At the r2SCAN ΔSCF on r2SCAN+rVV10 geometries level, a surface Hf atom (bonded to 3 O and 3 F, and to S of the adsorbate; 2.7 Å below the adsorbate-free surface's top heavy atom) beside intact adsorbed H2S on HfO₂ (amorphous, 6.7 surface F per nm²) (coverage 0.84 per nm²) (remark: its lab check passed, but had no case like this; one small patch, and a learned potential made the glass; the surface is metastable, as it has a lower form; less sure for a transition metal in a compound) shows a core-level Hf 4f7/2 binding-energy shift (relative to the substrate's own line) of 0.68 eV, an initial-state part of the Hf 4f7/2 shift (relative to the substrate's own line) of 0.55 eV and a final-state (screening) part of the Hf 4f7/2 shift (relative to the substrate's own line) of 0.13 eV.